Calculations on a neutral vacancy on the hafnium sublattice (site 1 of 2) in orthorhombic HfTaN2 (Amm2) (pure-element reservoirs, 36-atom supercell) with DFT (PBEsol) (remark: doubtful) yield a formation energy E_f of 2.7 eV.

With DFT (PBE), we obtain for the monoclinic Al3InP2Sb2(010) surface (Cm) (t_film = 10.6 Å) an IP of 5.1 eV.

Calculations on a germanium substitutional on boron (next to 4 N) in orthorhombic B4N3As (Pmm2) (x_Ge = 6.25%) with MS2 (remark: doubtful) yield a N(E) within ~0.4 eV of EF of 0.067 states/eV per atom.

With rev-vdW-DF2, we obtain for the hexagonal InScSe3(11-20) surface (P6_3/mmc) (t_film = 8.6 Å) a theoretical direct band gap of 0.992 eV.